Formula  Space group  System  Method  Remark  Result
Nb3Mn8Al  P3m1  -  DFT-r2SCAN  doubtful  magnetic moment per atom 0.71 μ_B/atom
WMo  P21/m  (001) surface, 5.2 Å film  AM05  -  calculated band-gap energy 0.00 eV